Within HSE06, Gd3ZrO (P-4m2) (-3% uniaxial strain along [001]) is found to have a density of states within about 0.4 eV of the Fermi level of 0.651 states/eV per atom, a largest spin moment on one atom of 7.158 μB, an energy relative to the unstrained cell of 6.266 meV/atom and a uniaxial stress, positive in tension of -2.852 GPa.
Within r²SCAN+D3(BJ)-ATM, Cu3OS3Sr (Pm) is found to have a density of states within about 0.4 eV of the Fermi level of 0.311 states/eV per atom.
Ca3CdRu2Zn6 (R3m) was studied in vdW-DF-cx, where its density of states within about 0.4 eV of the Fermi level equals 0.440 states/eV per atom.
Within PBEsol, Co2TaTi3 (Fmm2) is found to have a density of states within about 0.4 eV of the Fermi level of 1.329 states/eV per atom, a highest zone-centre vibration of the computed cell of 288.6 cm⁻¹ and an energy of mixing from Ta2Co and Ti2Co in the I4/mcm structure of 15.54 meV/atom.
Ta2CrRh9 (P-3m1) was studied in r2SCAN, where its density of states within about 0.4 eV of the Fermi level equals 0.806 states/eV per atom, its spin polarisation near the Fermi level equals 21.91 % and its largest spin moment on one atom equals 2.904 μB.
Within PBEsol, Au2CuLa3Mg3Zn3 (Imm2) is found to have a density of states within about 0.4 eV of the Fermi level of 0.535 states/eV per atom, a shear modulus (Hill average) of 22.11 GPa, a Young's modulus (Hill average) of 59.79 GPa, a highest zone-centre vibration of the computed cell of 203.3 cm⁻¹, an energy of mixing from MgLaCuZn and MgLaAuZn in the F-43m structure of 1.778 meV/atom and a Poisson's ratio (Hill average) of 0.352.
Within LDA, NZr3 (P6322) is found to have a density of states within about 0.4 eV of the Fermi level of 0.767 states/eV per atom.
Au3Hf2Pd (P4mm) was studied in HISS, where its density of states within about 0.4 eV of the Fermi level equals 0.177 states/eV per atom.
Within HSEsol, RuSi (Pnma) is found to have a density of states within about 0.4 eV of the Fermi level of 0.446 states/eV per atom.
Ga5InN5Sb (P3m1) was studied in HSE06, where its density of states within about 0.4 eV of the Fermi level equals 0.083 states/eV per atom.
Within r²SCAN+SOC, NbMo4 (Fmmm) is found to have a density of states within about 0.4 eV of the Fermi level of 0.503 states/eV per atom.
Ti5NbC3N3 (P3m1) was studied in optB88-vdW, where its density of states within about 0.4 eV of the Fermi level equals 0.346 states/eV per atom.
Within LDA, Ca2RuRhN2 (Pmmm) is found to have a density of states within about 0.4 eV of the Fermi level of 0.499 states/eV per atom.
Within HSE06+D3(BJ), AsS2Ti2 (C2/m) is found to have a density of states within about 0.4 eV of the Fermi level of 0.442 states/eV per atom and a highest zone-centre vibration of the computed cell of 403.7 cm⁻¹.
Mo3S5Se3Ti (P3m1) (lattice fixed to that of TiSn3S5Se3) was studied in r²SCAN+rVV10, where its density of states within about 0.4 eV of the Fermi level equals 0.604 states/eV per atom, its spin polarisation near the Fermi level equals 46.87 % and its largest spin moment on one atom equals 1.758 μB.
Co3RhSi8 (Pm-3m) was studied in MS-B86bl, where its density of states within about 0.4 eV of the Fermi level equals 0.316 states/eV per atom and its energy of mixing from CoSi2 and RhSi2 in the Fm-3m structure equals 6.218 meV/atom.
Within PBEsol, Al2NbRhRu2 (P2/m) is found to have a density of states within about 0.4 eV of the Fermi level of 0.251 states/eV per atom and a highest zone-centre vibration of the computed cell of 340.2 cm⁻¹.
HfS4Se6Ti4 (P3m1) was studied in r²SCAN+D3(BJ), where its density of states within about 0.4 eV of the Fermi level equals 0.287 states/eV per atom.
Within optB88-vdW, AlCuZr (Imma) (remark: doubtful: a missing or small moment may come from starting with too little spin, or none) is found to have a density of states within about 0.4 eV of the Fermi level of 0.966 states/eV per atom and a largest spin moment on one atom of 0.000 μB.
Within r2SCAN, AgPd2Sn (P4/mmm) is found to have a density of states within about 0.4 eV of the Fermi level of 0.420 states/eV per atom.
As7Ge4N (R3) was studied in PBEsol, where its density of states within about 0.4 eV of the Fermi level equals 0.378 states/eV per atom.
Within BEEF-vdW, TaTi2Mo9 (Immm) is found to have a density of states within about 0.4 eV of the Fermi level of 0.659 states/eV per atom and an energy of mixing from TiMo3 and TaMo3 in the Immm structure of -1.383 meV/atom.
Within BLYP, AlCo5 (Amm2) is found to have a density of states within about 0.4 eV of the Fermi level of 1.187 states/eV per atom, a spin polarisation near the Fermi level of -59.44 % and a largest spin moment on one atom of 1.371 μB.
Ge2Ni (Pnnm) was studied in HSE06, where its density of states within about 0.4 eV of the Fermi level equals 0.273 states/eV per atom, its shear modulus (Hill average) equals 61.93 GPa, its Young's modulus (Hill average) equals 159.0 GPa, its highest zone-centre vibration of the computed cell equals 277.1 cm⁻¹, its Poisson's ratio (Hill average) equals 0.283 and its longitudinal speed of sound in a polycrystal equals 5.253 km/s.